First-principles data

| formula | system | theory | remark | net per-cycle Mo growth at 100 °C [atoms/nm²] |
|---|---|---|---|---|
| MoO₂Br₂/N₂H₄ thermal ALD process for Mo on Mo(110) | doses: 10 Pa for 2 s then 100 Pa for 10 s, with 5 s purges | a mean-field microkinetic model on RPBE//rev-vdW-DF2 (worse than guessing on published processes) | this model missed its lab check; saturation is unsure, as dense layers rebuild the surface; no growth of Mo, with solid MoN favoured; that may be false, as this functional puts deposition too far uphill | 0.00 |